Computed values

compound; functional; result
gaseous Ti(NEtMe)(OMe)3; PBE0-D3(BJ); "distance from the central Ti to the ligand N atom 1.882 Å; shortest center-to-ligand Ti-O distance 1.790 Å; upper end of the range of central Ti to ligand O distances 1.802 Å; intrinsic atomic orbital partial charge on the central titanium 1.45 e; Bader charge of the central Ti atom 2.26 e"
ligand exchange between TiI4 and SiH3N(CH3)2 to give Ti(N(CH3)2)I3 and SiH3I in the gas phase; ωB97X-D3(BJ); "r_Ti–N (new bond in product 1) 1.81 Å; Mayer bond order of the first product's new titanium–nitrogen bond 1.28; first product's Hirshfeld charge on titanium 0.27 e; newly formed Si–I bond distance in product 2 2.42 Å; MBO(Si–I) for the new bond in the second product 1.14; Hirshfeld (stockholder) charge on the second product's Si atom 0.28 e"